Calculated properties

DD-r²SCAN run on monoclinic HfO2, C–H defect pair (C_O–H_i), oxygen site having 3 hafnium neighbours, mean distance 2.08 Å, excess of spin-up over spin-down worth 1 μB at charge +2 and 0 μB at charge +1 (remark: it has rearranged away from the named sites; one charge is never the lowest (negative U)) finished: generalised configuration coordinate offset ΔQ between the +2 and +1 charge states = 2.41 amu^½ Å, ΔR_max between charge states +2 and +1 = 0.23 Å
HISS run on Si, B–Ni defect pair (B_Si–Ni_i), total magnetic moment 1 μB for q = 0 and 0 μB for q = -1 finished: generalised configuration coordinate offset ΔQ between the 0 and -1 charge states = 2.04 amu^½ Å, ΔR_max between charge states 0 and -1 = 0.21 Å
r²SCAN run on β-N4Si3, Ge substituting for N (Ge_N), nitrogen site having 3 silicon neighbours, mean distance 1.73 Å, excess of spin-up over spin-down worth 1 μB at charge +2 and 0 μB at charge +1 (remark: one charge is never the lowest (negative U); one charge would lose its carrier to a band) finished: generalised configuration coordinate offset ΔQ between the +2 and +1 charge states = 1.19 amu^½ Å, ΔR_max between charge states +2 and +1 = 0.09 Å
DD-r²SCAN run on α-quartz O2Si, Au substituting for Si (Au_Si), total magnetization (μB): 1 for q = -2, 0 for q = -3, metastable minimum for q = -2 (remark: an unsure charge correction) finished: generalised configuration coordinate offset ΔQ between the -2 and -3 charge states = 15.87 amu^½ Å, ΔR_max between charge states -2 and -3 = 1.29 Å